DFT results

According to r2SCAN+rVV10 with HSE06 band edges, a Br-on-S substitution in GaS (R-3m, No. 166) (growth conditions giving the lowest defect formation energy) (remark: further charges may be stable) has an E$_f$(q = +1, E$_F$ = E$_{VBM}$) of -0.13 eV, an E$_f$(q = 0, E$_F$ = E$_{VBM}$) of 1.67 eV, an E$_f$(q = -1, E$_F$ = E$_{VBM}$) of 3.34 eV, an E$_f$(q = -2, E$_F$ = E$_{VBM}$) of 5.84 eV and an E$_f$(q = -3, E$_F$ = E$_{VBM}$) of 8.43 eV.